PH3 adsorption on Ge(100)-2×1 with a single H on each atom of every dimer (coverage 0.78 per nm², intact) was studied in r²SCAN+rVV10, where its net charge of the adsorbed species by Bader partitioning equals 0.00 e and its adsorption-induced vacuum level shift equals -0.12 eV.